Calculated properties

According to PET-OMAD-S (machine-learned potential), CaAg6Si2 [P4/mmm] has a bulk modulus B0 of 94 GPa.

At the TPSS level, Ti3S4Te2 [P-3m1] (remark: doubtful: it includes the strain energy of another functional's geometry) shows a formation energy per atom of -1.14 eV/atom.

According to GGA-PBEsol, ScFe5 [P6/mmm] (+3% shear strain between [1-100] and [11-20]) has a total magnetic moment per atom of 1.42 Bohr magnetons per atom.

According to rev-vdW-DF2, CuC2N3 [Cmcm] (-1% uniaxial strain along [001]) has a ΔE vs. the undeformed cell of 0.344 meV per atom and an axial stress under uniaxial loading (tensile positive) of -0.672 GPa.

At the LDA level, Au4In3Sn3Sb2 [R3m] shows a DOS within ~0.4 eV of EF of 0.442 states/eV per atom.

According to PET-MAD-S 1.6 (machine-learned potential), As3Te2S2 [C2/m] (remark: without LO-TO splitting) has a maximum zone-center phonon frequency (no LO-TO splitting) of 317 1/cm.

According to N12-SX, SnPSe [Pnna] (-3% biaxial strain in the (001) plane) has a calculated Eg (direct) of 2.413 eV.

At the LDA level, ScSiSe3 [P-31m] shows a lowest ω_opt(Γ) (< 0 if imaginary) of 75.31 1/cm.